MnLi₂O₂ (Immm) | HSE | largest atomic moment 2.64 μB | magnetisation 0.00 T | lead of parallel spins over the best other order -61 meV per magnetic atom
MgMn2P2 (P4mm) | r2SCAN+rVV10 | largest atomic moment 3.44 μB | magnetisation 0.00 T | size of the spin polarisation at Fermi level 0.0 % | lead of parallel spins over the best other order -401.3 meV per magnetic atom